DFT results

GGA-PBE run on tetragonal KBaI3 (space group P4/mbm) finished: average volume per atom = 56.2 A^3/atom
PBE0 run on trigonal In3GaTeSe3 (space group P3m1), -1% uniaxial strain along [11-20] finished: calculated energy gap = 1.72 eV